Simulation summary

GGA-PBE gives trigonal BaSrReSnO6 (P3m1) (keeping the BaSrMnSnO6 lattice) a total magnetic moment per atom of 0.30 μB/atom. GW (G0W0 from PBE) predicts that rutile SnO2 (P42/mnm) has a theoretical electronic band gap of 2.00 eV. In the lab, it shows a band gap of 3.5 eV (approximate). GGA-PBE gives NaLiTa2O6 (R32) a theoretical electronic band gap of 3.04 eV. MACE-MPA-0 (machine-learned potential) predicts that AgCu7O4 (P2/m) has a ΔHf of -0.46 eV/atom.